DFT results

* gaseous V(C9H18N)4 (C9H18N has SMILES CC(C)(C)C(=[N-])C(C)(C)C), from the crystal with space group Pnna, 4 formula units per primitive cell: r²SCAN on an unrelaxed geometry taken from a crystal energy of the S = 3/2 state relative to the S = 1/2 state 231 kJ mol⁻¹
* gaseous Cu(hfac)2(C4H4N2) (C4H4N2 has SMILES c1cncnc1), corresponding to the crystal of space group I41cd with a primitive cell of 8 formula units: r²SCAN on an unrelaxed geometry taken from a crystal energy of the S = 3/2 state relative to the S = 1/2 state 248 kJ mol⁻¹